First-principles data

When W₃V₂N₅ (space group P6̄m2) (uniaxial [0001] strain of -1.2%) is calculated with DFT-PBE, the near-Fermi-level density of states (DOS, window half-width ≈ 0.2 eV) is 0.387 states/eV per atom, the strain energy per atom is 3.111 meV atom⁻¹ and the σ_uniaxial (tensile > 0) is -7.958 GPa.